When the reaction Sc(CH3CH(CH2)CH3)Cp2* → ScCp2* + CH3CH(CH2)CH3* on Al/Sc-terminated Al3Sc(111) is calculated with harmonic transition-state theory on RPBE//rev-vdW-DF2, the log10 of the backward rate constant in s⁻¹ (300 °C, per site at unit coverages) is 6.6.